[r2SCAN+rVV10] a-Si–Sr–O–N (30.8 at.% Si, 13.2 at.% Sr, 18.5 at.% O and 37.5 at.% N) (remark: a learned potential made the glass): material density = 3.410 g/cc, Young's modulus E = 109 GPa, ⟨CN_cation⟩ = 4.71, average nearest-neighbor bond length = 2.102 Å, formation energy per atom (E_form) = -1.81 eV/atom
[r2SCAN+rVV10] amorphous B25.1Al7Zr6.6O61.3 (remark: a learned potential made the glass): material density = 2.857 g/cc, Young's modulus E = 64.2 GPa, ⟨CN_cation⟩ = 3.89, average nearest-neighbor bond length = 1.672 Å, formation energy per atom (E_form) = -2.84 eV/atom
[DFT (r2SCAN)] amorphous Co6TiWB2 (remark: a learned potential made the glass): material density = 9.410 g/cc, mean coordination number = 12.0, average nearest-neighbor bond length = 2.473 Å, formation energy per atom (E_form) = -0.0256 eV/atom
[r2SCAN with HSE06's shift] amorphous GeAsTe (atomic ratio Ge:As:Te = 40:21:39) (remark: a learned potential made the glass): n(1550 nm) = 4.664
[r2SCAN+rVV10] amorphous AgGeSbTe (atomic ratio Ag:Ge:Sb:Te = 20:8:16:56) (remark: a learned potential made the glass): material density = 6.379 g/cc, Young's modulus E = 28.5 GPa, mean coordination number = 3.67, average nearest-neighbor bond length = 2.845 Å, formation energy per atom (E_form) = 0.0114 eV/atom
[r2SCAN with HSE06's shift] amorphous SiTe (atomic ratio Si:Te = 31:69) (remark: a learned potential made the glass): n(1550 nm) = 2.976
[hybrid DFT (HSE06)] amorphous Si74Ta26 oxide (remark: a learned potential made the glass): calculated energy gap including band tails = 5.40 eV
[DFT (r2SCAN)] amorphous GeAsSeS (atomic ratio Ge:As:Se:S = 14:31:43:12) (remark: a learned potential made the glass): low-frequency dielectric constant = 10.0
[r2SCAN+rVV10] amorphous Al24.4Mg14.1Lu4.3O57.2 (remark: a learned potential made the glass): material density = 3.900 g/cc, Young's modulus E = 137 GPa, ⟨CN_cation⟩ = 4.74, average nearest-neighbor bond length = 1.938 Å, formation energy per atom (E_form) = -3.20 eV/atom
[r2SCAN with HSE06's shift] amorphous As50Ge20Se30 (remark: a learned potential made the glass): n(1550 nm) = 3.425
[DFT (r2SCAN)] amorphous Hf27Al11.6O41.8N19.7 (remark: a learned potential made the glass): low-frequency dielectric constant = 18.6
[r2SCAN with HSE06's shift] amorphous Zn32.2Si11.9O55.9 (remark: a learned potential made the glass): n(633 nm) = 1.791